Task: estimate the r2SCAN meta-GGA result for AsB4Mo10P (space group I422, tetragonal) (+1% uniaxial strain along [100]).
Answer: lattice constant c 11.08 Å, density 9.109 g/cm³, mean distance to the nearest neighbour 2.288 Å, shortest distance from As to its first shell of neighbours 2.594 Å, longest distance from As to its first shell of neighbours 2.776 Å and mean transverse strain -0.328 %

Task: estimate the r2SCAN meta-GGA result for B6CrNbTa4 (space group P2/m, monoclinic).
Answer: lattice constant a 5.532 Å, lattice constant b 3.203 Å, lattice constant c 7.833 Å, density 11.17 g/cm³, mean distance to the nearest neighbour 2.232 Å and β of the conventional cell 90.17 °

Q: What does HSE06 hybrid DFT give for Ba2Y2S5 (space group Ima2)?
A: The theoretical smallest direct gap is 2.900 eV.

Task: estimate the DFT-LDA result for Sb (space group P4/mmm, tetragonal).
Answer: theoretical band gap 0.00 eV
Experimentally, Sb (amorphous) has a band gap of 0.1 eV.

Task: estimate the r2SCAN meta-GGA result for Ag3In (space group I4/mmm) (-1.6% uniaxial strain along [001]).
Answer: lattice constant a 4.241 Å, lattice constant c 8.157 Å, density 9.925 g/cm³, mean distance to the nearest neighbour 2.942 Å, shortest distance from In to its first shell of neighbours 2.942 Å and longest distance from In to its first shell of neighbours 2.999 Å

Task: estimate the vdW-DF result for O6SiSnZn2 (space group R3, rhombohedral).
Answer: energy of formation -1.79 eV per atom

Task: estimate the HSE06+D3 result for TiPt2S3Se3 (space group P3m1) (-1.6% biaxial strain in the (0001) plane).
Answer: theoretical smallest direct gap 0.876 eV, energy relative to the unstrained cell 6.103 meV/atom and mean in-plane stress, positive in tension -3.117 GPa

Q: What does rev-vdW-DF2 give for ReSe2Te2V (space group P-6m2, hexagonal)?
A: The volume is 22.8 Å³ per atom.

Task: estimate the r2SCAN meta-GGA result for Hf2Lu2O7 (space group C2/m, monoclinic).
Answer: mean electron mass 0.46 electron masses

Task: estimate the HSEsol+SOC result for C2Lu3 (space group P-3m1, trigonal).
Answer: density of states within about 0.2 eV of the Fermi level 0.252 states/eV per atom

Task: estimate the r2SCAN meta-GGA result for Mg3O6Rh (space group R-3, rhombohedral).
Answer: volume 10.6 Å³ per atom

Q: What does TM give for AlAu8 (space group C2/m, monoclinic)?
A: The volume is 16.8 Å³ per atom.

Task: estimate the r2SCAN meta-GGA result for Br5Rb2V (space group I4mm, tetragonal) (-0.8% uniaxial strain along [001]).
Answer: net moment 0.25 μB per atom

Q: What does r2SCAN meta-GGA give for MgCo2BiO6 (space group R3)?
A: The density of states within about 0.2 eV of the Fermi level is 0.383 states/eV per atom.

Q: What does r2SCAN meta-GGA give for AlCrGa2Rh4 (space group P4/mmm, tetragonal)?
A: The energy of formation is -0.73 eV per atom.

Q: What does GFN1-xTB (tight binding) give for Ga3Al5PAs7 (space group Pm) (+0.8% uniaxial strain along [001])?
A: The volume is 22.4 Å³ per atom.